First-principles data

Fe2Ti3V(PO4)6 in #1 by r²SCAN+U → electron effective mass along a direction 5° from [111] 29 mₑ, electron effective mass along a direction 16° from [01−1] 47 mₑ